DFT results

Q: What does PBEsol give for YZrNO2 [Pmma, orthorhombic]?
A: The effective mass of electrons is 0.42 mₑ.

Task: estimate the optB88-vdW result for TaZrS3Te [P3m1, trigonal].
Answer: N(E) within ~0.2 eV of EF 0.836 states/eV per atom